Simulation summary

## platinum ditelluride (PtTe2), two-dimensional crystal
DFT-LDA results
ionization potential: 4.98 eV

## hexagonal La2O2S (P-3m1), (10-11) surface, 12.4 Å film
DFT (PBEsol) results
ionization potential: 4.86 eV

## AsGa3Sb2 (Imm2), (100) surface plane, film thickness 8.6 Å
HSE03 results
ionization potential: 4.96 eV

## WSeTe (P-3m1), sheet, 2 layers
DFT-LDA results
remark: doubtful
ionization potential: 5.58 eV

## As5Ge6P, two-dimensional crystal
r2SCAN meta-GGA results
remark: doubtful
ionization potential: 5.52 eV

## cotunnite hafnium(IV) oxide (Pnma), (001) surface plane, film thickness 13.0 Å
DFT (PBE) results
ionization potential: 7.69 eV

## Sb2STe2 (R3m), sheet, 2 layers
PBE+D3(BJ) results
remark: doubtful
ionization potential: 4.19 eV

## 4H-zinc monosulfide, (10-10) surface plane, film thickness 10.0 Å
HSE06@PBE results
ionization potential: 6.68 eV
experimental value: ZnS (phase not stated): ionisation energy 7.6 eV